First-principles data

When Ge dopant on the Si sublattice at the C-core Lomer dislocation (pure edge) in cubic silicon carbide (SiC) (F-43m, no. 216) (Burgers vector 1/2⟨110⟩, line along ⟨110⟩, glide plane (001), core structure: 5/7 ring, one defect per 12.3 Å of line) is calculated with dielectric-dependent r2SCAN hybrid on r2SCAN geometries (remark: the same calculation in r2SCAN missed its lab check in Si; the crystal between the cell's cores is strongly sheared), the binding energy to the dislocation (positive if they attract, charge 0) is 0.60 eV.
When Hf_i at the 90° Shockley partial in cubic silicon (Si) (Fd-3m, no. 227) (Burgers vector 1/6⟨112⟩, line along ⟨110⟩, glide plane (111), core structure: glide set, with the double-period reconstruction, one defect per 15.4 Å of line) is calculated with DFT-r2SCAN (remark: this method missed its lab check; an electronic state is unsure), the binding energy to the dislocation (positive if they attract, charge +1) is 0.94 eV, the binding energy to the dislocation (positive if they attract, charge +2) is 0.96 eV and the binding energy to the dislocation (positive if they attract, charge 0) is 1.19 eV.
We ran HSE06 on r2SCAN geometries on Zn_Al substitutional defect at a 30° Shockley partial with Al core in cubic aluminum antimonide (AlSb) (F-43m, no. 216) (Burgers vector 1/6⟨112⟩, line along ⟨110⟩, glide plane (111), core structure: glide set, with its core atoms paired along the line, one defect per 17.5 Å of line) (remark: the same calculation in r2SCAN missed its lab check in Si; includes the potential of a charged line, which depends on the cell) and found that its binding energy to the dislocation (positive if they attract, Fermi level 0.28 eV above the valence band) is 1.03 eV and its binding energy to the dislocation (positive if they attract, Fermi level 1.35 eV above the valence band) is -0.02 eV.